Simulation summary

AuSnSb (space group F-43m), Ge at the Sb position, 1 of 8 replaced by r2SCAN+SOC => DOS near EF (about ±0.4 eV) 0.400 states/eV per atom
Sc6GeTe4S (space group C2/m) by PET-OMat-S (machine-learned potential) => heat of formation -1.22 eV/atom